{"formula": "NaCaLuF6", "sg": "No. 143", "xc": "DFT-PBEsol", "bulk modulus [GPa]": 89}
{"formula": "BaBi2O6", "sg": "No. 162", "xc": "DFT-PBEsol", "elastic constant C33 [GPa]": 79.57, "elastic constant C44 [GPa]": 29.35, "Poisson's ratio (Hill average)": 0.319, "longitudinal speed of sound in a polycrystal [km/s]": 4.084, "transverse speed of sound in a polycrystal [km/s]": 2.105, "elastic Debye temperature [K]": 271.2}
{"formula": "ZnAl4As4S", "sg": "No. 160", "xc": "MVS", "electron effective mass [electron masses]": 0.35}
{"formula": "CoCu4In7", "sg": "Cmm2", "xc": "DFT-PBEsol", "magnetic moment [μB per atom]": 0.09}